{"compound": "Fr₃Rb₂IO₆", "space_group": "C2/m", "method": "hybrid DFT (HSE06)", "calculated lowest direct bandgap [eV]": 2.94, "calculated energy gap including spin-orbit interaction [eV]": 2.91, "calculated minimum direct band gap with spin-orbit coupling [eV]": 2.94}
{"compound": "potassium niobium selenide K₃NbSe₄", "space_group": "Pnma", "method": "hybrid DFT (HSE06)", "calculated lowest direct bandgap [eV]": 2.66, "calculated energy gap including spin-orbit interaction [eV]": 2.64}